| formula | space group | system | functional | remark | result | experiment |
|---|---|---|---|---|---|---|
| ZrPdNi2Si4 | Pm | - | GGA-PBEsol | - | mean distance from Pd to its 9 nearest neighbours 2.614 Å | - |
| Co5Ir5Ru2 | P3m1 | Pt(Ru) (next to 6 Co and 6 Ru), dopant: Pt, 16.7% | GGA-PBEsol | - | density of states within about 0.4 eV of the Fermi level 1.174 states/eV per atom; spin polarisation near the Fermi level -1.81 %; net spin moment of the cell 24.1 μB; largest spin moment on one atom 1.680 μB | - |
| As2GaIn2P | Cm | - | GGA-PBEsol | - | formation energy -0.23 eV/atom | - |
| ordered Cd0.5Zn0.5Te | P-4m2 | - | GGA-PBEsol | - | electron effective mass 0.07 m_e | - |
| Ag3Mg | - | (111)-oriented slab, roughly 9 Å in thickness, outermost Ag sites occupied by Li | GGA-PBEsol | - | mean distance to the nearest neighbour 2.777 Å; height between the outermost atoms 7.056 Å; distance from a replaced site to the nearest atom of the rest of the film 2.762 Å | - |
| Zn4TeSe2O | P-42m | - | RPBE | doubtful: it includes the strain energy of another functional's geometry | formation energy -0.64 eV/atom | - |
| ordered SnS1.25Se0.75 | Cm | Vac(S)[0] (site 2 of 3), 24-site supercell | GGA-PBEsol | - | mean outward shift of the defect site's first shell of neighbours 0.066 Å; largest shift of a host atom 0.609 Å | - |
| GeSiN2O | Cc | (010) surface, 8.5 Å film | SevenNet-0 (machine-learned potential) | - | surface energy 1.76 J/m2 | - |
| BiSbSeTe2 | C2/m | 2D form, layer count 2 | PET-OMat-S+D3(BJ) (machine-learned potential) | - | cleavage energy 0.40 J/m2 | - |
| NbO4Ti | P-421m | (100) face, t_film = 9.5 Å | GGA-PBE | - | surface energy 0.64 J/m2 | - |
| Se8Sn3Ta | C2/m | 2D form, layer count 2 | rev-vdW-DF2 | doubtful: the cells may differ in a second way, such as a distortion that only some of them made, so their differences needn't come from the stated change | cleavage energy 0.23 J/m2 | - |
| ordered Hf0.5Zr0.5Ge0.5Si0.5O4 | I-4 | - | r2SCAN+rVV10 | - | computed band gap 4.76 eV | - |
| ordered In0.8Ga0.2Sb0.6P0.4 | Imm2 | - | GGA-PBE | doubtful: it includes the strain energy of another functional's geometry | energy of mixing from In4GaP5 and In4GaSb5 in the Imm2 structure 28.13 meV/atom | - |
| Al4CuNiW2 | P4/mmm | Ni(Cu)[0], 32-site supercell | GGA-PBEsol | - | density of states within about 0.4 eV of the Fermi level 0.756 states/eV per atom | - |
| ordered Ga0.25Al0.75As0.75Sb0.25 | Cm | - | PBE+D3(BJ) | - | electron effective mass 0.28 m_e | - |
| calcium cyanamide (CaCN2) | R-3m | (11-20) face, t_film = 7.4 Å | GGA-PBEsol | doubtful: it includes the strain energy of another functional's geometry | surface energy 0.66 J/m2 | - |
| Al6CoPt3 | P3m1 | - | GGA-PBE | - | density of states within about 0.4 eV of the Fermi level 0.326 states/eV per atom | - |
| C3GeSi4 | I-42m | Vac(C)[0] (site 2 of 2), 32-site supercell | GGA-PBE | - | mean outward shift of the defect site's first shell of neighbours 0.007 Å; largest shift of a host atom 0.243 Å | - |
| GST124 (GeSb2Te4) | R-3m | Vac(Te)[0] (next to 3 Ge and 3 Te), 28-site supercell | r²SCAN | - | density of states within about 0.4 eV of the Fermi level 0.455 states/eV per atom | - |
| InGa3As2Sb2 | R3m | N substituting for As (next to 3 Ga and 1 In), 12.5% N | GGA-PBE | - | lattice constant a 4.269 Å; lattice constant c 41.77 Å; mean distance from the doped site to its 4 nearest neighbours 2.202 Å; change in volume per atom -3.257 % | - |
| boron nitride (BN) | F-43m | (110) face, t_film = 12.8 Å | LDA | - | computed band gap 2.40 eV | bulk BN (zinc blende, F-43m): band gap 6.1 eV (indirect) |
| tungsten digermanide (WGe2) | I4/mmm | (100) face, t_film = 8.3 Å | r²SCAN | - | work function 4.85 eV | - |
| MgZnSe2 | P3m1 | (11-20) surface, 8.2 Å film | HSE06@PBE | - | computed band gap 3.38 eV | - |
| CuPt-ordered In2PAs | R3m | - | GFN1-xTB (tight binding) | - | volume 27.2 Å³/atom | - |
| FeSi-type chromium monosilicide | - | - | GGA-PBE | - | density of states within about 0.2 eV of the Fermi level 1.048 states/eV per atom | - |
| lithium chloride (LiCl) | - | (10-10)-oriented slab, ≈14-Å-thick layer | HSE06@PBE | - | electron affinity 1.48 eV | - |
| ordered GaSe0.75S0.25 | Cm | 2D form, layer count 2 | GLLB-SC | - | hole mass (harmonic mean over directions) 2.981 m_e | - |
| PtSe4Sn | C2/m | 2D form, layer count 1 | GGA-PBEsol | - | electron affinity 4.68 eV | - |
| InSbSeTe2 | R3m | - | PBE+D3(BJ) | - | volume 28.8 Å³/atom | - |
| tungsten semicarbide (W2C) | Pbcn | (010) face, t_film = 12.1 Å | GGA-PBEsol | - | mean distance to the nearest neighbour 2.078 Å; distance between the film's outermost nuclei 10.74 Å; shortest distance between two atoms 2.024 Å | - |
| NbWSi4 | Cmmm | (010) surface, 4.0 Å film | r2SCAN+rVV10 | - | density of states within about 0.2 eV of the Fermi level 0.962 states/eV per atom | - |
| ordered Ga0.5Al0.5N | - | (11-20)-oriented slab, roughly 8 Å in thickness, outermost Ga sites occupied by Sc | GGA-PBEsol | - | electron affinity 2.08 eV | - |